DFT results

hybrid DFT (HSE06) predicts that Ca2Co2O5 in Pbcm has a calculated band gap of 0.00 eV.
DFT (r2SCAN) predicts that ZrNbNiP in P2_1/m has a R(450 nm) of 48 %, a R(550 nm) of 49 %, a R(633 nm) of 49 % and a R(650 nm) of 49 %.
hybrid DFT (HSE06) predicts that TaOI2Cl in C2/m has a calculated lowest direct bandgap of 1.94 eV, a calculated E_gap with SO coupling of 1.81 eV and a calculated E_g^dir (with SOC) of 1.83 eV.
DFT (r2SCAN) predicts that Sr4NiZn3 in Pmm2 has an imaginary part of the interband dielectric function at 0.5 eV of 67, an imaginary part of the interband dielectric function at 0.75 eV of 44, an imaginary part of the interband dielectric function at 1 eV of 29, an imaginary part of the interband dielectric function at 1.25 eV of 17, an imaginary part of the interband dielectric function at 1.5 eV of 14 and an imaginary part of the interband dielectric function at 2 eV of 9.2.
DFT (r2SCAN) gives MgPd14Sb in P4/mmm an imaginary part of the interband dielectric function at 3 eV of 10 and an imaginary part of the interband dielectric function at 5 eV of 5.3.
DFT (r2SCAN) predicts that Pd2PtAs in Cmcm has a shear modulus of 27.0 GPa, a Young's modulus E of 77.0 GPa, a Poisson's ratio of 0.43, a crystallographic density D_x of 12.9 g cm⁻³, a modulus of hydrostatic compression of 169 GPa and a universal anisotropy of 1.5.
DFT (r2SCAN) gives Y2SnC in R-3m an average QTAIM charge of Y of 1.73 e, an average QTAIM charge of Sn of -1.15 e and an average QTAIM charge of C of -2.31 e.
r2SCAN+rVV10 predicts that RbCeAgSe3 in Cmcm has an average QTAIM charge of Rb of 0.81 e, an average QTAIM charge of Ag of 0.17 e, an average QTAIM charge of Ce of 1.83 e and an average QTAIM charge of Se of -0.94 e.
DFT (r2SCAN) predicts that Sc6Pt5Zn in Immm has a plasma frequency of 4.50 eV, a root-mean-square Fermi velocity of 4.93 ×10⁵ m/s, a ρ_0 × λ of 12.8 ×10⁻¹⁶ Ω m², a lowest plasma frequency ω_p of 3.66 eV, an ω_p,max of 4.87 eV and a resistivity × MFP along the best axis of 10.9 ×10⁻¹⁶ Ω m².
r2SCAN+U+rVV10 predicts that RbLiMnBr4 in P2_1/m has a critical temperature for antiferromagnetic order of 7.2 K, a molecular-field ordering temperature of 11 K, a Curie–Weiss temperature of -13 K, an energy width of the spin-wave spectrum of 1.2 meV and a spin-wave velocity along the fastest direction of 0.61 km s⁻¹.
DFT (r2SCAN) predicts that Zr3ZnAl3 in C2/m (remark: metallic, and in good metals electrons carry most of the heat) has a ratio of bulk to shear moduli (K/G) of 1.81, a v_l of 6.07 km s⁻¹, a sound velocity v_T (shear mode) of 3.43 km s⁻¹, an average acoustic velocity of 3.81 km s⁻¹, a T_Debye of 427 K and a κ_ph,min of 1.0 W/m·K.
DFT (r2SCAN) gives double perovskite La2ZnTiO6 an electron effective mass for density of states calculations of 4.9 m₀, an effective conduction band density of states (300 K) of 2.7e+20 cm⁻³, a CB1–CB2 separation of 0.00 eV, a m_h* of 1.4 m₀, a density of states effective mass of holes of 1.6 m₀ and a N_v at 300 K of 4.9e+19 cm⁻³.